DFT results

Calculations on C-type CrO9P3 with r2SCAN+U yield an effective density of valence states at 300 K of 3.8e+20 per cm³, a distance to the next valence band of its spin of 0.01 eV and a distance to the valence top of the other spin of 1.00 eV.
With r2SCAN+rVV10, we obtain for monoclinic Ba4I3Pt in P2/c an electrons per atom (filled shells, Ba 5p) of 6.0, a band centre from the Fermi level (filled shells, Ba 5p) of -14.72 eV, an electrons per atom (filled shells, Pt 5d) of 9.4, a band centre from the Fermi level (filled shells, Pt 5d) of -3.01 eV, an electrons per atom (filled shells, I 5p) of 5.7 and a band centre from the Fermi level (filled shells, I 5p) of -5.38 eV.